1. LuScAu2O6 (P2/m, #10), +1.5% biaxial strain in the (100) plane: HISS calculated minimum direct band gap 2.762 eV, strain-induced change in total energy 7.273 meV per atom, mean in-plane stress σ_∥ (positive = tensile) 5.767 GPa
2. V6WO12 (R-3, #148): GGA-PBEsol (remark: doubtful: two programs disagree under PBEsol) maximum spin magnetic moment on a single atom 1.524 μ_B
3. MgAgInTe3 (Cm, #8): HSE (remark: without LO-TO splitting) highest-frequency Γ mode without LO–TO splitting 257 cm⁻¹
4. Pb3GeSSe3 (Cm, #8): GGA-PBEsol (remark: doubtful) direction-averaged hole mass m_h (harmonic mean) 0.419 m₀